Calculated properties

Calculations on Mg2GeSiP4 (I-4) with PET-OMat-S (machine-learned potential) yield a minimum optical phonon frequency ω_min at the Γ point (imaginary modes negative) of 113.9 cm^-1.